Simulation summary

With r2SCAN, we obtain for HfTi2N4 [R-3m, No. 166] a heat of formation of -1.7 eV/atom.
Calculations on Sr3In2N4 [C2/c, No. 15] (spin-unpolarized) with r2SCAN yield a mean atomic volume of 18 Å^3/atom.
Calculations on YInW2N6 [P21/c] with r2SCAN yield a mass density of 7.40 g cm⁻³, an energy relative to competing phases of 55 meV/atom and an atomisation energy per atom of 5.84 eV/atom.
Calculations on TiGe2N4 [R-3m, No. 166] with r2SCAN yield a mean atomic volume of 12 Å^3/atom.